Computed values

Crystal, Case, Method, min. Mg-C distance (centre to ligand) [angstrom], Longest Mg–C distance from the central atom to a ligand [angstrom], r(Mg-O) [angstrom], Angle between the Mg–Cp centroid vector and the Mg–O bond [deg]
gaseous MgCp(OSiMe3)⁻, "doublet, anion of: (cyclopentadienyl)(trimethylsiloxo)magnesium", ωB97X-D3(BJ), 2.455, 2.511, 1.882, 125